Simulation summary

r2SCAN meta-GGA predicts that Bi substituting for Se in BaTeSe2 (P4mm) (12.5% Bi) (remark: doubtful: this method may have relaxed the cell to another structure than the given one) has a D(E) averaged from about 0.4 eV below to about 0.4 eV above EF of 0.254 states/eV per atom.
r²SCAN+SOC gives a neutral Mo vacancy (V_Mo) (8-fold site) in Ta2WMo2 (Fmm2) (pure-element reservoirs, 35-atom supercell) (remark: doubtful: it includes the strain energy of another functional's geometry) an energy of formation of 4.1 eV.
AM05 gives YbCuBi (Cmc21) a D(E) averaged from about 0.4 eV below to about 0.4 eV above EF of 0.103 states/eV per atom.
DFT-LDA gives the (0 1 0) facet of Ag2GeTe3 (Imm2) (13.1 Å thick film) an E_vac − EF of 5.1 eV.
DFT (PBEsol) gives the (10-11) facet of Ba3Sr2In4 (P-3m1) (9.2 Å thick film) an E_vac − EF of 2.8 eV.
r2SCAN meta-GGA gives the (110) surface of MgNbRuAl (F-43m) (17.7 Å film) an average distance from each atom to its closest neighbor of 2.656 Å, a slab thickness between the outermost nuclei of 17.18 Å and a shortest interatomic distance of 2.541 Å.
DFT (PBEsol) gives the (0 1 0) facet of SrMgZn2F8 (Cmmm) (10.6 Å thick film) an ionization potential (IP) of 7.4 eV.
TPSS gives the (0 1 0) facet of Sr2Ag2ZrS5 (C2/m) (7.7 Å thick film) an electron affinity of 3.4 eV.